Computed values

| crystal | symmetry | functional | result |
|---|---|---|---|
| SrCoGe₂O₆ | No. 146 | r²SCAN+U | formation energy -2.12 eV/atom |
| GaCrVO₄ | No. 74 | r²SCAN+U | largest atomic moment 2.40 μB; magnetisation 0.00 T; lead of parallel spins over the best other order -163 meV per magnetic atom |